{"compound": "Au8AgSn2", "space_group": "C2/m, monoclinic", "system": "-0.5% [100] uniaxial strain", "method": "vdW-DF-cx", "electronic density of states near the Fermi level (within about 0.4 eV) [states/eV per atom]": 0.291}